| Formula | Space group | Functional | Result | lab value |
|---|---|---|---|---|
| LiLaOS | No. 129 | r2SCAN meta-GGA | mean lattice thermal conductivity at 300 K 8.487 W/(m K); lattice thermal conductivity across the c axis at 300 K 11.13 W/(m K); mean lattice thermal conductivity at 300 K with a single isotope of each element 8.684 W/(m K) | - |
| cadmium(II) fluoride | No. 136 | r2SCAN+D4 | mean electronic relative permittivity 2.424; long-wavelength refractive index (mean over directions) 1.557; birefringence (extraordinary less ordinary index) 0.040 | CdF2 (C1 (fluorite), Fm-3m): refractive index 1.56 (at 589 nm); CdF2 (fluorite, Fm-3m): electronic permittivity 2.4 (80 K) |